Compound & Space group & System & Functional & Remark & Defect formation enthalpy ΔHf [eV] \\
\hline
WMoCuAl5 & P4/mmm & neutral missing Al atom (v_Al) (next to 6 Al, 2 Cu, 2 Mo and 2 W), 32-atom supercell, elemental reference states & DFT (PBE) & - & 2.94 \\
PbSnS2 & Amm2 & neutral S vacancy (5-fold site), 24-atom cell, from the pure elements & r2SCAN+rVV10 & - & 2.47 \\
SnPbSi6 & R3m & neutral missing Pb atom (v_Pb), 32-atom supercell, elemental reference states & DFT (PBE) & - & 1.15 \\
NbWSi4 & C2/m & neutral missing Si atom (v_Si) (next to 2 Nb, 5 Si and 3 W), 36-atom supercell, elemental reference states & DFT (PBE) & - & 2.97 \\
CdMgZn2Se2Te2 & Cmm2 & neutral missing Zn atom (v_Zn), 32-atom supercell, elemental reference states & revPBE & doubtful: it includes the strain energy of another functional's geometry & 2.60 \\
TiTaSi4 & Amm2 & neutral Ti vacancy, 30-atom cell, from the pure elements & DFT (PBEsol) & - & 2.04 \\
Ga2SeS & P63mc & neutral Se-on-Ga antisite (Se_Ga) (next to 1 Ga and 3 Se), 32-atom supercell at -1.5% equibiaxial strain parallel to (0001), pure elements as reservoirs & DFT (LDA) & doubtful: it includes the strain energy of another functional's geometry & 2.30 \\
2H-niobium diselenide & - & neutral interstitial O atom (O_i), 24-site supercell, μ_Nb at the Nb-rich limit & PBE+D3(BJ) & - & -0.78 \\
Cu2InAlO4 & C2/m & neutral missing O atom (v_O) (next to 2 Al, 1 Cu and 1 In), -0.5% biaxial strain in the (001) plane of the ordered structure, 32-atom supercell, referenced to the pure elements & DFT (PBEsol) & - & 4.00 \\
Pt5S4Se6 & P1 & neutral Pt vacancy (site 4 of 5), 30-atom cell, from the pure elements & PET-OMAD-S (machine-learned potential) & doubtful: it includes the strain energy of another functional's geometry & 3.20 \\
Hf3Ge2 & P4/mbm & neutral missing Hf atom (v_Hf) (6-fold site), 30-site supercell, μ_Hf at the Hf-rich limit & MACE-MPA-0 (machine-learned potential) & - & 3.04 \\
InGa3Se3S & P3m1 & neutral Se-on-S antisite (Se_S), 32-atom supercell, elemental reference states & PBEsol+D3 & doubtful: it includes the strain energy of another functional's geometry & 0.19 \\